DFT results

| Compound | Symmetry | System | Theory | Remark | Result |
|---|---|---|---|---|---|
| monoclinic CuI₂Br (110) surface | P2₁/m | 11.2 Å slab | DFT (r2SCAN) | - | surface energy σ 0.14 J/m² |
| cubic NiSn₂ | Fm3̄m | neutral Sn vacancy defect (Vac_Sn), cell size N_atoms = 24 | rev-vdW-DF2 | doubtful | DOS near EF (about ±0.4 eV) 0.453 states/eV per atom |
| rhombohedral FeCoNi₃ (112̄0) surface | R3m | 7.4 Å slab | DFT (r2SCAN) | - | DOS near EF (about ±0.2 eV) 0.898 states/eV per atom; spin polarisation near the Fermi level -63.11 %; largest single-site spin moment (m_max) 3.251 μB |
| monoclinic Ca₂FeN₂ | C2/m | - | r2SCAN+rVV10 | not the ground state; doubtful: the run may have ended in a false, metastable or unconverged electronic or spin state | DOS near EF (about ±0.4 eV) 0.239 states/eV per atom; spin polarisation near the Fermi level -31.11 %; largest single-site spin moment (m_max) 1.729 μB |
| tetragonal Sr₄Sb₂O | I4mm | - | MS2 | doubtful: it includes the strain energy of another functional's geometry | formation enthalpy -1.65 eV atom⁻¹ |
| tetragonal Pd₅HgP | P4/mmm | Hg-site Au (Au_Hg), 1 of 4 replaced | DFT (LDA) | - | DOS near EF (about ±0.4 eV) 0.458 states/eV per atom |
| cubic Ti₃Ru (110) surface | Fm3̄m | 11.0 Å slab | BEEF-vdW | - | magnetic moment per atom 0.45 μ_B/atom |
| FeCo2Pt5Ni2 | P4/mmm | Cu substituting for Co, 25% Cu | DFT (r2SCAN) | doubtful: the run may have ended in a false, metastable or unconverged electronic or spin state | unit cell dimension a 2.712 angstrom; c-axis length 18.24 angstrom; ⟨dNN⟩ (dopant site, 12-fold coordination) 2.679 angstrom; ΔV/V (per-atom volumes) 0.385 % |
| monoclinic AsP | P2₁/m | two-dimensional crystal, thickness 1 layer | r2SCAN+D4 | - | cleavage energy 0.23 J/m² |
| Ti3Mo4RuN8 | Cm | neutral Ti vacancy (site 2 of 3), 32-atom cell | r2SCAN+D3(BJ) | - | DOS near EF (about ±0.4 eV) 0.325 states/eV per atom |
| trigonal InAl₃N₂As₂ (112̄0) surface | P3m1 | 5.5 Å slab | DFT (r2SCAN) | - | ionization potential (IP) 5.28 eV |
| Rh2Ni2AsP | P4mm | Sb substituting for As, 1 in 4 | DFT (r2SCAN) | - | substitution energy E_sub 0.74 eV |
| orthorhombic Y₇Ni₂Se₂ | Imm2 | - | r2SCAN+rVV10 | - | DOS near EF (about ±0.4 eV) 0.806 states/eV per atom |
| tetragonal Zr₄AuIn₃ | P4/mmm | - | vdW-DF3-opt1 | doubtful: it includes the strain energy of another functional's geometry | formation enthalpy -0.42 eV atom⁻¹ |
| monoclinic AuRhGeSeS₃ | C2/m | - | DFT-PBEsol | - | mixing energy relative to AuRhGeS₄ and AuRhGeSe₄ in the Imma structure 7.747 meV atom⁻¹ |
| CoCrO4 | Cmcm | (110) surface, 13.4 Å film | hybrid DFT (HSE06) | - | calculated band gap 2.34 eV |
| Au2AgAl | P4/mmm | neutral Ag-on-Au antisite, 32-atom cell | DFT (r2SCAN) | - | average outward displacement of the defect's nearest neighbors -0.007 angstrom; maximum host-atom displacement 0.071 angstrom |
| triclinic TiNbMoAl₂ | P1̄ | - | DFT (r2SCAN) | - | mean interatomic distance between niobium and its 14 nearest neighbouring atoms 2.947 angstrom |
| orthorhombic Cs₃TaS₂Se₂ | Fmm2 | - | DFT (LDA) | - | formation enthalpy -1.40 eV atom⁻¹ |
| orthorhombic InAl₂N₃ | Pmn2₁ | - | DFT (r2SCAN) | - | cell volume per atom 11.9 A^3/atom |
| hexagonal CaRh₃GaGe | P6̄m2 | - | DFT-PBEsol | - | DOS near EF (about ±0.4 eV) 0.509 states/eV per atom |
| tetragonal HfGaAl₂ | I4/mmm | - | DFT (r2SCAN) | - | unit cell dimension a 3.886 angstrom; c-axis length 9.007 angstrom |
| orthorhombic La₂AsSe | Pmmn | - | DFT (r2SCAN) | - | DOS near EF (about ±0.4 eV) 0.393 states/eV per atom |
| rhombohedral Hf₂ZrVN₄ | R3m | - | hybrid DFT (HSE06) | - | DOS near EF (about ±0.2 eV) 0.351 states/eV per atom |